Calculated properties

formula  case  functional  remark  Marcus capture barrier (hole capture at charge 0) [eV]
baddeleyite-type HfO₂  Hᵢ-Sr_Hf complex, N↑ − N↓ equivalent to 0 μB at q = +1 and 1 μB at q = 0  HISS  one charge is never the lowest (negative U); the host also self-traps holes; from an extrapolated curve; such barriers missed their lab check, and real ones can be far lower  0.35